Calculated properties

L10 PdAu (110) surface, thickness t = 12.0 Å
functional: LDA
remark: doubtful
DOS near E$_{F}$ (about ±0.2 eV): 0.692 states/eV per atom

VPtNi (110) surface in No. 47, thickness t = 4.3 Å
functional: PBEsol
DOS near E$_{F}$ (about ±0.2 eV): 0.787 states/eV per atom

Ni3Si in Pm-3m, (111) surface, 6.0 Å film
functional: PBE
DOS near E$_{F}$ (about ±0.2 eV): 1.030 states/eV per atom

Pd, film with its surfaces parallel to the (10$\bar{1}$0) planes, thickness ~9 Å, Ni replacing the outermost Pd atoms
functional: LDA
DOS near E$_{F}$ (about ±0.2 eV): 1.940 states/eV per atom
spin polarization P close to the Fermi level: -57.32 %
maximum site-projected spin moment: 0.784 μ_B

Fe$_{2}$PtPd in No. 47
functional: PBEsol
DOS near E$_{F}$ (about ±0.2 eV): 0.639 states/eV per atom
spin polarization P close to the Fermi level: -46.06 %
maximum site-projected spin moment: 2.950 μ_B
Voigt–Reuss–Hill shear modulus: 99.39 GPa
Young's modulus (Voigt–Reuss–Hill average): 257.9 GPa
Voigt-Reuss-Hill Poisson ratio ν$_{VRH}$: 0.297

RuNiGaAl in P4mm
functional: PBEsol
DOS near E$_{F}$ (about ±0.2 eV): 0.352 states/eV per atom
average Fermi velocity: 5.261 10⁵ m/s

ReWS$_{4}$ in No. 6, 2D form, 2-layer stack
functional: PBE
DOS near E$_{F}$ (about ±0.2 eV): 0.455 states/eV per atom

2H-VS$_{2}$ in No. 194
functional: LDA
DOS near E$_{F}$ (about ±0.2 eV): 0.927 states/eV per atom
spin polarization P close to the Fermi level: -10.57 %
maximum site-projected spin moment: 0.260 μ_B

Ta2WSi6, (001) film, about 13 Å thick ({0001} on the underlying hexagonal axes), with V for the outermost Ta
functional: PBE
DOS near E$_{F}$ (about ±0.2 eV): 0.586 states/eV per atom
spin polarization P close to the Fermi level: -17.06 %
maximum site-projected spin moment: 0.740 μ_B

fluorite-type LaH$_{2}$ (111) surface, thickness t = 9.7 Å
functional: PBEsol
DOS near E$_{F}$ (about ±0.2 eV): 0.220 states/eV per atom

MnP-type NiGe (001) surface, thickness t = 8.6 Å
functional: PBEsol
DOS near E$_{F}$ (about ±0.2 eV): 0.493 states/eV per atom

B19 MoIr in Pmma, (001) surface, 19.2 Å film
functional: vdW-DF-cx
DOS near E$_{F}$ (about ±0.2 eV): 0.801 states/eV per atom

ordered Co$_{2}$Hf$_{0.5}$Zr$_{0.5}$Si$_{2}$ in No. 12
functional: PBEsol
DOS near E$_{F}$ (about ±0.2 eV): 0.508 states/eV per atom

ordered Hf$_{0.5}$Ti$_{0.5}$GeSi (110) surface in No. 22, thickness t = 4.4 Å
functional: PBEsol
DOS near E$_{F}$ (about ±0.2 eV): 0.566 states/eV per atom

D019 MgCd3 in P63/mmc
functional: r²SCAN
DOS near E$_{F}$ (about ±0.2 eV): 0.296 states/eV per atom

TaN (10$\bar{1}$0) surface in No. 194, thickness t = 7.6 Å
functional: r²SCAN
DOS near E$_{F}$ (about ±0.2 eV): 0.462 states/eV per atom

HfMoN2 in P-6m2, (11-20) surface, 7.4 Å film
functional: BLYP
DOS near E$_{F}$ (about ±0.2 eV): 0.696 states/eV per atom

AgCuAl$_{2}$ (110) surface in No. 99, thickness t = 8.0 Å
functional: r²SCAN
DOS near E$_{F}$ (about ±0.2 eV): 0.355 states/eV per atom

CoHf, film with its surfaces parallel to the (110) planes, thickness ~9 Å, Al replacing the outermost Hf atoms
functional: PBEsol
DOS near E$_{F}$ (about ±0.2 eV): 0.797 states/eV per atom
spin polarization P close to the Fermi level: -12.69 %
maximum site-projected spin moment: 0.603 μ_B

SnSi$_{4}$C$_{3}$Ge$_{2}$ in No. 119
functional: r²SCAN
DOS near E$_{F}$ (about ±0.2 eV): 0.125 states/eV per atom

IrCu (11$\bar{2}$0) surface in No. 166, thickness t = 5.3 Å
functional: vdW-DF-cx
DOS near E$_{F}$ (about ±0.2 eV): 1.196 states/eV per atom

ordered WSi$_{1.5}$Ge$_{0.5}$ (010) surface in No. 38, thickness t = 6.9 Å
functional: PBEsol
remark: doubtful
DOS near E$_{F}$ (about ±0.2 eV): 0.647 states/eV per atom

VW (010) surface in No. 65, thickness t = 6.6 Å
functional: PBE
DOS near E$_{F}$ (about ±0.2 eV): 1.123 states/eV per atom

TiNbRu$_{2}$ (110) surface in No. 123, thickness t = 4.3 Å
functional: PW91
remark: doubtful
DOS near E$_{F}$ (about ±0.2 eV): 0.847 states/eV per atom